Simulation summary

r²SCAN ΔSCF on r²SCAN+rVV10 geometries run on amorphous InGaZnO4 bearing 6.9 OH groups per square nanometer, surface Zn atom (bonded to 4 O; 2.6 Å below the adsorbate-free surface's top heavy atom) beside intact adsorbed (3-dimethylaminopropyl)dimethylindium, adsorbate coverage of 0.86 per nm² (remark: its lab check passed, but had no case like this; one small patch, and a learned potential made the glass; the surface is metastable, as it has a lower form; partly dissociated, with a bond stretched by over 18%; its calibration, in a metal, may not carry over; a bond of the surface opens) finished: binding energy Eb of the zinc 2p3/2 level with respect to the vacuum level of the surface without adsorbates (calibrated to one measured line) = 1025.78 eV
PBEsol ΔSCF on r²SCAN+rVV10 geometries run on fluorinated wurtzite ZnO(10-10), with 11.9 F per nm², surface Zn atom (bonded to 2 F and O, and to Cl of the adsorbate; 1.3 Å below the adsorbate-free surface's top heavy atom) beside reacted BCl3 (split into BCl2 (on O) and Cl (on Zn)), coverage 0.75 per nm² (remark: its lab check passed, but had no case like this; the surface is metastable, as it has a lower form; its calibration, in a metal, may not carry over; other products may be lower) finished: binding energy Eb of the zinc 2p3/2 level with respect to the vacuum level of the surface without adsorbates (calibrated to one measured line) = 1028.28 eV